DFT results

Compound, Symmetry, System, Functional, Remark, Result
amorphous oxide with a metal composition of In:Ga:Zn = 4:1:1, -, "In atom (bonded to 5 O; 2.87 Å from the defect) at interstitial H (charge +1; as a hydroxyl; nearest metals Zn at 2.4 Å, Ga at 2.5 Å, In at 2.6 Å, In at 2.8 Å and In at 2.9 Å)", HSE06 on r2SCAN geometries, "such values missed their lab check, which had only other elements; a learned potential made the glass", indium-115 quadrupolar coupling C_Q 112 MHz
non-crystalline Ga-Zn oxide of metal composition Ga:Zn = 1:5, -, "O atom (of a hydroxyl; neighbours Ga at 1.89 Å (which has 4 O), Zn at 2.10 Å (3 O), Zn at 2.44 Å (5 O); H at 0.995 Å; 1.0 Å from the defect) at an O vacancy holding two H (charge +2; as one H on metal and a hydroxyl; the missing O was bonded to 4 Zn; nearest metals Zn at 1.9 Å, Zn at 2.0 Å, Zn at 2.4 Å, Zn at 2.7 Å and Zn at 3.5 Å)", r2SCAN meta-GGA, such values missed their lab check; a learned potential made the glass, oxygen-17 quadrupolar coupling C_Q -5.01 MHz; quadrupolar asymmetry 0.67
the reaction Hf(CH3O)(MeCp)2(NH3)* → Hf(CH3OH)(MeCp)2(NH2)* on Hf/N-terminated HfN(100), -, -, rev-vdW-DF2, this method puts whole depositions too far uphill, "surface reaction energy ΔE, each adsorbate in its own cell 0.46 eV"
monoclinic HfO2, P21/c, "C on O's site next to Sc on Hf's site, charge +1, spin 1, on the O site with 3 Hf at a mean 2.08 Å, about C1 symmetry, nucleus: C with 1 O at 1.32 Å, 1 Sc at 2.31 Å and 2 Hf at 2.45 to 2.46 Å, part of the defect and with the most spin", HSE06 hybrid DFT, the ground state is unsure, "isotropic ¹³C hyperfine coupling constant 49.4 MHz; dipolar part of the ¹³C hyperfine interaction, (A∥ − A_iso)/2 -30.8 MHz; Voronoi atomic spin population ρ 1.215 electrons; s-orbital spin population in the atom's PAW sphere 0.035 electrons; PAW-sphere p spin population of the atom 0.612 electrons"
non-crystalline In-Ga oxide of metal composition In:Ga = 1:5, -, "O atom (bonded to 1 In and 2 Ga; 3.04 Å from the defect) at interstitial H (charge -1; as a hydroxyl; nearest metals Ga at 2.4 Å, Ga at 2.7 Å, In at 2.7 Å, Ga at 2.8 Å and In at 3.2 Å)", LAK on r2SCAN geometries, "such values missed their lab check; a learned potential made the glass; it may ionize in a larger cell; metals trap two of the electrons, and in HSE06 such forms are almost never as stable as charge +1; the sign means little, as η is near 1", oxygen-17 quadrupolar coupling C_Q -4.09 MHz
otherwise H-covered Si(001)-2×1, -, "band of the antisymmetric deformation of GeH3 bonded to Ge (2 modes per cell) at the reacting site after the step Ge2H6(g) → Ge2H5* + H* (at the two atoms of one dimer (bare Ge and bare Ge)), 2.4 nm² cell", rev-vdW-DF2, not checked against measurements; the product may have lower forms, "integrated IR absorption intensity per cell, polarised along the surface normal 13 km/mol"
GaAs (gallium monoarsenide), -, "N_As–Si_Ga complex, charge 0, spin 1/2, about Cs symmetry, nucleus: Si with 1 N at 1.83 Å and 3 As at 2.45 to 2.46 Å, part of the defect and with the most spin", r2SCAN on HSE06 geometries, this charge is never the stable one; probably depends on the cell's size; the isotropic part lacks core polarization, ²⁹Si isotropic hyperfine coupling constant -330 MHz; anisotropic HF interaction constant b for ²⁹Si (defined by A∥ = a + 2b) -2.18 MHz
"monoclinic ZrO2(-111), hydroxylated with 2.3 nm⁻² terminal OH, 2.3 nm⁻² bridging OH and 2.3 nm⁻² H2O", -, "reaction O-H* + SiH2(NEt2)2 → O-SiH2(NEt2)* + HNEt2 (first ligand exchange), 1.33 nm² cell", rev-vdW-DF2//r2SCAN+rVV10, not checked against measurements, "energy of adsorption before reaction, with negative values for bound states -0.90 eV; net reaction energy including product desorption, from separated reactants to separated products -0.83 eV; overall reaction energy at the best site found, separated reactants to separated products -1.06 eV; pre-desorption reaction energy, from separated reactants to adsorbed products -1.20 eV; E_des of the gaseous product 0.37 eV"